First-principles data

| crystal | space group | system | theory | result |
|---|---|---|---|---|
| gallium monophosphide | F-43m, #216 | lattice Ga atom given an initial recoil energy, struck atom bonded to 4 P, 27.1 eV transferred, single event, 144 atoms per cell, 0 K, initial momentum along [-1 0.15 0.55], 46° off the direction to a bonded atom, P lying 4.4 Å downrange at a lateral offset of 1.1 Å | r²SCAN molecular dynamics | primary knock-on atom (PKA) kinetic energy E_k at a simulation time of 5.22 fs 26.11 eV; primary knock-on atom (PKA) kinetic energy E_k at a simulation time of 7.88 fs 24.98 eV; primary knock-on atom (PKA) kinetic energy E_k at a simulation time of 11.99 fs 22.95 eV; primary knock-on atom (PKA) kinetic energy E_k at a simulation time of 17.75 fs 20.86 eV; primary knock-on atom (PKA) kinetic energy E_k at a simulation time of 26.87 fs 18.01 eV; primary knock-on atom (PKA) kinetic energy E_k at a simulation time of 39.2 fs 9.19 eV |
| tungsten(IV) sulfide | - | lattice S atom given an initial recoil energy, 2H stacking, PKA with 3 bonded W, 150-atom cell, 0 K, lattice from r2SCAN+rVV10, launched along [0.8 -1 0.2 -0.14] (60° from a bonded neighbour), path 1.4 Å from the S atom 2.8 Å in front, one trajectory with 14.3 eV recoil energy | r²SCAN molecular dynamics | primary knock-on atom (PKA) kinetic energy E_k at a simulation time of 3.65 fs 13.62 eV; primary knock-on atom (PKA) kinetic energy E_k at a simulation time of 6.16 fs 12.57 eV; primary knock-on atom (PKA) kinetic energy E_k at a simulation time of 8.78 fs 11.24 eV; primary knock-on atom (PKA) kinetic energy E_k at a simulation time of 11.56 fs 9.84 eV; primary knock-on atom (PKA) kinetic energy E_k at a simulation time of 17.73 fs 7.52 eV; primary knock-on atom (PKA) kinetic energy E_k at a simulation time of 26.43 fs 6.21 eV |
| moly disulfide | - | lattice S atom given an initial recoil energy, 2H polytype (3 Mo neighbours), 150-atom box at 0 K on the r2SCAN+rVV10 lattice, knock-on velocity parallel to [-1 0.04 0.96 0.42], 4° from head-on at a bonded neighbour, clearing the Mo atom 2.4 Å ahead by 0.2 Å, single 24.8 eV knock-on run | r²SCAN molecular dynamics | primary knock-on atom (PKA) kinetic energy E_k at a simulation time of 444.49 fs 0.27 eV; primary knock-on atom (PKA) kinetic energy E_k at a simulation time of 663.24 fs 0.03 eV |
| InGaAs2 | - | recoiling Ga atom, CuAu-ordered zinc blende structure, bonded to 4 As, 144-atom cell at 0 K, kicked along [0.32 -1 -0.62], 23° from pointing at a bonded neighbour, on a line that passes 1.0 Å from the As atom 2.3 Å ahead, one trajectory after a recoil of 24.8 eV | r²SCAN molecular dynamics | primary knock-on atom (PKA) kinetic energy E_k at a simulation time of 58.37 fs 4.57 eV; primary knock-on atom (PKA) kinetic energy E_k at a simulation time of 87.13 fs 0.05 eV; primary knock-on atom (PKA) kinetic energy E_k at a simulation time of 128.64 fs 0.25 eV; primary knock-on atom (PKA) kinetic energy E_k at a simulation time of 194.22 fs 0.48 eV; primary knock-on atom (PKA) kinetic energy E_k at a simulation time of 296.24 fs 0.31 eV; primary knock-on atom (PKA) kinetic energy E_k at a simulation time of 436.59 fs 0.28 eV |
| disilicon dinitride oxide | - | lattice Si atom given an initial recoil energy, sinoite-type, c < b < a setting, N_3O_1 site, 200-atom supercell, 0 K, PKA directed ~3° from a back-bond direction pointing away from that neighbour, 68° from a nearest-neighbour bond direction, 81° to the c axis, impact parameter 1.6 Å to the N atom 0.7 Å ahead, one run with a 42.8 eV PKA | r²SCAN molecular dynamics | primary knock-on atom (PKA) kinetic energy E_k at a simulation time of 3.28 fs 39.72 eV; primary knock-on atom (PKA) kinetic energy E_k at a simulation time of 5.29 fs 37.51 eV; primary knock-on atom (PKA) kinetic energy E_k at a simulation time of 7.35 fs 35.53 eV; primary knock-on atom (PKA) kinetic energy E_k at a simulation time of 10.92 fs 31.81 eV; primary knock-on atom (PKA) kinetic energy E_k at a simulation time of 16.25 fs 26.67 eV; primary knock-on atom (PKA) kinetic energy E_k at a simulation time of 24.68 fs 21.63 eV |